monoclinic zirconia (P2_1/c), Ta–H complex (Ta_Zr–H_i), q = -1, point group C1 | PBEsol at r2SCAN's lattice | d(H–Ta) at the defect: 1.809 Å